Calculated properties

[DFT (PBEsol)] Nb₅V (C2/m) (remark: without LO-TO splitting): highest-frequency Γ mode without LO–TO splitting = 232 cm⁻¹
[vdW-DF3-opt1] Pd15SiAl16 (Fm-3m): density of states within about 0.4 eV of the Fermi energy = 0.299 states/eV per atom